Computed values

r2SCAN+D3(BJ) predicts that a (010)-oriented surface of yttrium niobate (YNbO4) (P2/c) (10.8 Å thick layer) has a surface energy of 1.66 J/m2. WC gives Mg2ZrTi (P4mm) a density of states within about 0.2 eV of the Fermi level of 0.651 states/eV per atom and a mean Fermi velocity of 3.263 10⁵ m/s.